Calculated properties

Q: What does transition-state theory on r²SCAN+rVV10 give for the reaction O-H* + HfCl4 → O-HfCl3* + HCl at a full inhibitor layer of aniline (bound by aniline + OH* → C6H6N* + H2O; 3.9 per nm²), less one molecule per cell, on amorphous Ta$_2$O$_5$ with 4.7×10¹⁴ OH/cm² (A = 1.27 nm², P = 10 Pa) (remark: not checked against measurements; one patch of a glass that a learned potential made; the slab has a lower form; with estimated vibrations)?
A: The Arrhenius parameter E$_a$ for the rate constant from the adsorbed state at 250 °C is 0.86 eV, the log10(A / s⁻¹) for the reaction from the adsorbed state at 250 °C is 13.1, the log10(k/s⁻¹) from the adsorbed state at 250 °C is 4.8, the common logarithm of the rate coefficient for the reverse process (per second) at 250 °C is 8.6 and the base-10 logarithm of the reactive sticking coefficient, 250 °C is -2.0.

Q: What does transition-state theory on optB88-vdW//r²SCAN+rVV10 give for the reaction [C4H9S]* + MoOF4 → F* + [C4H9S]MoOF3* at a full inhibitor layer of butanethiol (bound by BuSH → C4H9S* + ½ H2; 5.9 per nm²), less one molecule per cell, on clean Mo(110) (A = 1.54 nm², P = 10 Pa) (remark: not checked against measurements; a structure isn't fully relaxed; from a constrained structure, not a true saddle; its electronic state is in doubt; the adsorbed precursor is ionized, so this holds only at about one per cell; the top may be a constrained point on the way into the layer; with estimated vibrations)?
A: The Arrhenius parameter E$_a$ for the rate constant from the adsorbed state at 400 °C is 0.09 eV and the log10(k/s⁻¹) from the adsorbed state at 400 °C is 11.5.

Q: What does transition-state theory on HSE06-D3(BJ)//r²SCAN+rVV10 give for the reaction O-H* + MoO2Cl2 → O-MoO2Cl* + HCl on wurtzite CoO(0001) with 5.7 bridging OH per nm² (a model of native cobalt oxide) (A = 1.40 nm², P = 10 Pa) (remark: r2SCAN+rVV10 missed its lab check on sticking probabilities; a lower path may exist; a structure isn't fully relaxed; includes a rearrangement of the surface; other bonds change too)?
A: The Arrhenius parameter E$_a$ for the rate constant from the adsorbed state at 250 °C is 1.50 eV and the log10(k/s⁻¹) from the adsorbed state at 250 °C is -2.4.

Q: What does transition-state theory on rev-vdW-DF2//r²SCAN+rVV10 give for the reaction O-H* + MoCl5 → O-MoCl4* + HCl at a full inhibitor layer of butanethiol (bound by BuSH + OH* → C4H9S* + H2O; 5.6 per nm²), less one molecule per cell, on Cu native-oxide surrogate, Cu$_2$O(100) with 5.6 bridging OH per square nanometer (A = 1.43 nm², P = 10 Pa) (remark: not checked against measurements; with estimated vibrations)?
A: The Arrhenius parameter E$_a$ for the rate constant from the adsorbed state at 400 °C is 1.02 eV, the log10(k/s⁻¹) from the adsorbed state at 400 °C is 5.6, the common logarithm of the rate coefficient for the reverse process (per second) at 400 °C is 9.3 and the base-10 logarithm of the reactive sticking coefficient, 400 °C is -5.8.